Calculated properties

With DFT-r2SCAN, we obtain for an extra B atom in amorphous Ru50Zr50 (relaxed from the largest voids, mean over sites) (remark: a learned potential made the glass) a B Bader charge in the transition state for the lowest-barrier migration hop of -0.79 e, an atoms-in-molecules (AIM) volume of B at the saddle of the easiest diffusion jump of 11.5 Å3, an atomic magnetic moment of B at the saddle of the minimum-barrier hop of 0 μB and a d$_{min}$(B–X), X = any atom, at the lowest-energy-barrier saddle point of 2.02 Å.
With r2SCAN-D4//ωB97X-D3(BJ), we obtain for the gas-phase protolysis WHCp2(OH) + H2O → WCp2(OH)2 + H2 (remark: the same calculation in ωB97M-V missed its lab check on activation energies) a H(TS) − H(separated reactants) at 298 K on the singlet (S = 0) surface of 159.3 kJ mol⁻¹.
With r2SCAN on HSE06 geometries, we obtain for Hg at the Si position in 4H-SiC (4H polytype, charge +1, spin 3/2, on the hexagonal site of Si, about C3v symmetry, nucleus: Hg with 4 C at 2.18 to 2.19 Å, part of the defect, 2.18 Å from the atom with the most spin) a spin density integrated over the atom's Voronoi cell of 0.287 electrons.
Calculations on an O atom (bonded to 2 In and 1 Zn; to 2 In and 2 Zn without the defect; 2.67 Å from the defect) at an O vacancy holding two H (charge +2; as one H on metal and a hydroxyl; the missing O was bonded to 1 In, 1 Ga and 2 Zn; nearest metals Ga at 1.9 Å, Zn at 2.0 Å, In at 2.6 Å, Ga at 3.3 Å and Zn at 3.5 Å) in amorphous 1:1:4 indium-gallium-zinc oxide with LAK on r2SCAN geometries (remark: such values missed their lab check; a learned potential made the glass; the structure isn't a minimum in HSE06) yield a C_Q (e²qQ/h) of ¹⁷O of 4.83 MHz.
Calculations on I on Si's site in diamond cubic Si [Fd-3m] (charge +2, 1 unpaired electron, no free-carrier scattering, 1e20 defects/cm³) with HSE06 (partly with r2SCAN force constants) + T-matrix and Boltzmann transport (remark: the same calculation in r2SCAN missed its lab check on dopants that give free carriers; leaves out scattering by the defect's spin or reorientation; from a small supercell, whose images affect the defect strongly) yield an average inverse relaxation time for phonon-defect scattering at 1 THz (mass term only) of 0.39 ns⁻¹, an average inverse relaxation time for phonon-defect scattering at 1.5 THz (mass term only) of 2.7 ns⁻¹, an average inverse relaxation time for phonon-defect scattering at 2 THz (mass term only) of 16 ns⁻¹, an average inverse relaxation time for phonon-defect scattering at 3 THz (mass term only) of 330 ns⁻¹, an average inverse relaxation time for phonon-defect scattering at 4 THz (mass term only) of 87 ns⁻¹ and an average inverse relaxation time for phonon-defect scattering at 6 THz (mass term only) of 63 ns⁻¹.
Calculations on an As interstitial in tetragonal AlInP$_2$ [P$\bar{4}$m2, no. 115] with DFT-r2SCAN yield a nearest-neighbour As–P distance, charge state +3 of 2.41 Å, a nearest-neighbour As–P distance, charge state +1 of 2.31 Å, a nearest-neighbour As–P distance, charge state 0 of 2.29 Å and a nearest-neighbour As–Al distance, charge state -1 of 2.31 Å.
With DFT-HSE06, we obtain for As substitutional at the Mo site of freestanding single-layer 2H-MoS$_2$ (remark: such sites, shapes and spins missed their lab check) a total spin magnetisation (q = -1) of 0.0 μB, a nearest-neighbour As–S distance in charge state -1 of 2.41 Å, a Bader (QTAIM) charge of the As atom, q = -1 of 1.12 e, a total spin magnetisation (q = -2) of 1 μB, a nearest-neighbour As–S distance in charge state -2 of 2.45 Å and a Bader (QTAIM) charge of the As atom, q = -2 of 1.07 e.
Calculations on an In atom (neighbours O at 2.02, 2.06, 2.11, 2.25 and 2.27 Å; nearest metal Zn at 3.14 Å; 2.31 Å from the defect) at an O vacancy (charge +2; the missing O was bonded to 2 In and 2 Zn; nearest metals Zn at 1.7 Å, In at 2.2 Å, In at 2.3 Å, Zn at 2.9 Å and Zn at 3.2 Å) in a-In-Zn-O (cation ratio In:Zn = 1:2) with HSE06 on r2SCAN geometries (remark: such values missed their lab check, which had only other elements; a learned potential made the glass) yield a ¹¹⁵In C_Q of 194 MHz and an electric field gradient asymmetry parameter of 0.32.